Simulation summary

Formula  Space group  System  Theory  Largest local spin magnetic moment μ_spin [μB]
H12CuSnN2O6  P-1  (100) in-plane biaxial strain of +3%, no out-of-plane cell relaxation  PBEsol+D3(BJ)  0.592